Calculations on Ir(hfac)(CO)2* → Ir(CF3C(O)CC(CF3)O)(CO)2* + H* on Ir(111) with 4.3 C2H5 nm⁻² preadsorbed (1.61 nm² cell, hfac: hexafluoroacetylacetonate) with rev-vdW-DF2 (remark: this method missed its lab check on clean surfaces' barriers; the barrier may be too high, as the path starts above the reactants' lowest state) yield a forward activation barrier from the adsorbed reactant of 1.55 eV and a transition-state energy relative to that on the clean surface, both referenced to the gas phase of 1.57 eV.
Calculations on the reaction Ru(acac)2(CO)2* → Ru(acac)(CO)2* + acac* on Ru(10-11) (acac: acetylacetonate) with optB88-vdW//rev-vdW-DF2 (remark: the same calculation in rev-vdW-DF2 missed its lab check) yield a forward activation barrier from the adsorbed reactant of 0.15 eV and an apparent activation energy relative to the gas-phase reactant of -4.14 eV.